Q: What does r²SCAN give for Mn3GaN in Pm-3m?
A: The density is 6.51 g/cc, the formation energy with respect to competing phases is -13 meV per atom, the cohesive energy per atom is 3.87 eV per atom and the density of states at the Fermi level is 0.53 per eV per atom.

Q: What does r²SCAN give for Ca13Ir2 in P-1?
A: The modulus of rigidity (G) is 12 GPa and the modulus of elasticity in tension is 29 GPa.

Task: estimate the the study of a defect (r²SCAN, against HSE06's band edges) result for Si on P's site in Cu2P7 in C2/m.
Answer: defect formation energy at mid-gap under the most favorable growth conditions 0.86 eV

Q: What does HSE06 give for Cd2Sn2AsP3 in C2?
A: The theoretical band gap is 0.91 eV.

Task: estimate the r²SCAN result for the (011) MnP-type NiSi surface in Pnma (remark: on (011), next to Si).
Answer: final-state energy for H2O dissociation onto adjacent sites (r2SCAN) -2.10 eV

Task: estimate the r²SCAN result for La2MgO2Se2 in P-4m2.
Answer: electronic contribution to the dielectric constant 5.19, lowest optical phonon frequency ω_opt(Γ) 70 cm^-1 and maximum phonon frequency ω_max at Γ (with NAC) 544 cm^-1

Q: What does r²SCAN give for the (01-12) delafossite AgAlO2 surface in R-3m?
A: The specific surface energy is 0.99 J m⁻².

Task: estimate the r²SCAN result for rutile-type SiO2.
Answer: formation energy per atom -2.88 eV per atom
As measured, SiO2 (P42/mnm) has a formation enthalpy of -874.4 kJ/mol (stishovite, 298 K).

Task: estimate the HSE06 result for Cu2CdSnSe2S2 in C2.
Answer: theoretical band gap 0.85 eV

Task: estimate the r²SCAN result for the (111) LiCa4Ga surface in F-43m.
Answer: specific surface energy 0.53 J m⁻²

Q: What does r²SCAN give for ZnGaAlSe4 in I-4?
A: The bulk modulus is 44 GPa.

Q: What does HSE06 give for LiGdMo2O8 in P2/c?
A: The theoretical band gap is 4.43 eV.

Task: estimate the r²SCAN result for a neutral sulfur vacancy in Rb3SbS3 in P213 (S-rich growth conditions).
Answer: ΔE_f 2.41 eV

Q: What does r²SCAN give for the (010) Zr3InN surface in Cmcm?
A: The workfunction is 3.95 eV.

Q: What does HSE06 give for PbGa2O4 in Ama2?
A: The theoretical band gap is 4.84 eV.

Task: estimate the r²SCAN+U result for ErCrF6 in P312.
Answer: mean atomic volume 13.5 Å³/atom

Task: estimate the r²SCAN result for a neutral copper vacancy in CuInOS in C2/m (Cu-rich growth conditions).
Answer: ΔE_f 0.01 eV

Task: estimate the r²SCAN result for the (111) Y15PdAu16 surface in Fm-3m.
Answer: specific surface energy 1.02 J m⁻²

Task: estimate the r²SCAN result for MoNCl3 in P-1.
Answer: bulk modulus 8 GPa

Q: What does r²SCAN give for Na2Ni2B12O21 in C2/c?
A: The bulk modulus is 64 GPa.

Task: estimate the r²SCAN result for MnGa2Se4 in I-4.
Answer: lowest E_f (antisite pair) 0.36 eV

Task: estimate the r²SCAN result for the (10-10) Ru3Ir surface in P63/mmc.
Answer: specific surface energy 3.21 J m⁻²

Q: What does r²SCAN give for AlTi7N8 in Fm-3m?
A: The modulus of rigidity (G) is 195 GPa and the modulus of elasticity in tension is 478 GPa.

Q: What does r²SCAN give for Ti4In3 in P63/m?
A: The maximum atomic magnetic moment μ_max is 1.04 μB, the spontaneous magnetization is 0.00 T and the absolute value of the spin polarization at E_F is 0.00 %.

Q: What does r²SCAN+rVV10 give for Tl2CaSe2 in Ibam?
A: The net spin moment is 0.00 μ_B/atom.

Q: What does HSE06 give for CaTm2Se4 in P2/m (remark: 4f levels left out)?
A: The theoretical band gap is 1.99 eV.

Q: What does r²SCAN+rVV10 give for CeRh3B in Pm-3m (remark: the magnetic order is undecided)?
A: The maximum atomic magnetic moment μ_max is 0.27 μB, the spontaneous magnetization is 0.03 T, the absolute value of the spin polarization at E_F is 88 % and the energy by which FM order is favored over the best competing order is 2 meV per magnetic atom.

Task: estimate the r²SCAN result for Sn7SiO16 in Immm.
Answer: net spin moment 0.00 μ_B/atom

Q: What does DD-r²SCANH with spin-orbit coupling give for CuTa3O8 in P21/c?
A: The lowest direct band-to-band transition energy minus band gap in DD-r2SCANH is 0.08 eV.

Q: What does r²SCAN give for Fe2GaAl in Pmmm?
A: The net spin moment is 0.00 μ_B/atom.

Task: estimate the r²SCAN result for Ag16Mg7CdO32 in I-4 (non-spin-polarized).
Answer: density 6.47 g/cc and cohesive energy per atom 3.47 eV per atom

Q: What does PBEsol give for the (130) Sc6GaS4 surface in Cmcm?
A: The specific surface energy is 0.91 J m⁻².